rhombohedral Ta-V-Mo compound Ta$_{2}$V$_{3}$Mo (R$\bar{3}$m) | HSE06 hybrid DFT | calculated energy gap 0.00 eV